Task: estimate the the study of doping limits (r2SCAN, against HSE06's band edges) result for CuCdAlTe₃ (C222₁).
Answer: p-type doping limit above the valence-band top 0.17 eV and n-type doping limit below the conduction-band bottom 0.892 eV